First-principles data

Within DFT-PBE, a 2D sheet of AlI3 (+3% in-plane biaxial strain) is found to have an elastic strain energy of 9.668 meV atom⁻¹ and an average in-plane stress (tensile positive) of 0.932 N/m.
CoNiGeSi in P2_1 (-1.5% (010) biaxial strain) was studied in DFT-PBEsol, where its N(E) within ~0.2 eV of EF equals 0.450 states/eV per atom, its elastic strain energy equals 5.046 meV atom⁻¹ and its direction-averaged in-plane stress σip (positive for tension) equals -4.604 GPa.
SbB3N4 in Pmm2 was studied in DFT (LDA) (remark: doubtful: it includes the strain energy of another functional's geometry), where its E_form equals -0.31 eV/atom.
Hf3MoN2 in Cc was studied in DFT (LDA) (remark: doubtful: it includes the strain energy of another functional's geometry), where its E_form equals -1.29 eV/atom.
Within GFN1-xTB (tight binding), Ga2PAs in F-43m is found to have a total-energy difference E − E(ordered P-4m2) of 3.320 meV atom⁻¹.
Within DFT-PBE, YFeAl in Amm2 is found to have a net magnetization of 0.00 μ_B/atom. When YFeAl (MgZn2 type, P63/mmc) is measured, the saturation moment per atom is 0.033 μB.
rock-salt AlN was studied in hybrid DFT (HSE06), where its calculated band gap equals 5.97 eV. Measurements on AlN (P63mc) find a band gap of 6.02 eV.
Within DFT-PBEsol, GaAlAs2 in Pmn2_1 is found to have a calculated band gap of 1.12 eV.
Within PBE0@PBE, KYZr2O6 in Amm2 is found to have a calculated direct band gap of 6.829 eV.
Within PBE0@PBE, MgAg6Cl8 in Fm-3m is found to have a calculated direct band gap of 3.407 eV.
RhIr5Al6 in P4/mmm was studied in MACE-MPA-0 (machine-learned potential) (remark: without LO-TO splitting), where its highest-frequency Γ mode without LO–TO splitting equals 402 cm^-1.
A sheet of GeS (on the lattice of GeSe) was studied in DFT-PBE, where its IP equals 5.25 eV.